Simulation summary

r2SCAN+D3(BJ) run on orthorhombic vanadium tin sulfide (VSnS4) [Pmn2_1], freestanding sheet, 1-layer-thick film finished: highest spin moment of any atom = 1.128 μB
MACE-MPA-0 (machine-learned potential) run on orthorhombic Al2PAs [C222], Ge-on-As substitution (Ge_{As}) (site 1 of 2), 1 of 12 replaced finished: substitution energy E_sub = 1.53 eV
r²SCAN run on orthorhombic hafnium zirconium germanide (HfZrGe2) [Pmc2_1], (010) slab, t_film = 16.0 Å finished: mean nearest-neighbour distance = 2.670 Å, separation of the film's two opposite outermost atomic planes = 15.22 Å, smallest interatomic separation = 2.580 Å
GGA-PBEsol run on rhombohedral La2Sc3 intermetallic [R-3m] finished: atomic volume = 27.2 Å3/atom
LDA run on monoclinic GeBiTe3 [P2_1/m], freestanding sheet, 1-layer-thick film finished: formation energy from the elements = -0.03 eV/atom
LDA run on tetragonal Ga8Sn intermetallic [I4/mmm], (101) slab, t_film = 8.0 Å (remark: doubtful) finished: density of states within about 0.2 eV of the Fermi energy = 0.440 states/eV per atom
LDA run on tetragonal TiPd2 intermetallic [I4/mmm], Sb-on-Pd substitution (Sb_{Pd}), 1 of 18 replaced (remark: doubtful: it includes the strain energy of another functional's geometry) finished: substitution energy E_sub = -0.45 eV
GGA-PBEsol run on Zr3TaSi2 [Fmm2] finished: theoretical band-gap energy = 0.00 eV
PET-OMat-S (machine-learned potential) run on Ga2AlN3 [Pm], neutral N vacancy (site 4 of 6), 48-atom cell, from the pure elements finished: E_f = 3.96 eV
PET-MAD-S 1.6 (machine-learned potential) run on tetragonal beryllium silver tin sulfide (BeAg2SnS4) [I-42m], Bi-on-Sn substitution (Bi_{Sn}), 1 of 4 replaced finished: substitution energy E_sub = 1.26 eV
r²SCAN run on TiV5S6 [P-31m] finished: atomic volume = 13.5 Å3/atom
r²SCAN run on CsUTiTe5 [Pmma], neutral H interstitial, 32-atom cell finished: density of states within about 0.4 eV of the Fermi energy = 0.389 states/eV per atom, electron spin polarization in an energy window around EF = 51.96 %, M_tot per cell = 9.186 μB, highest spin moment of any atom = 2.170 μB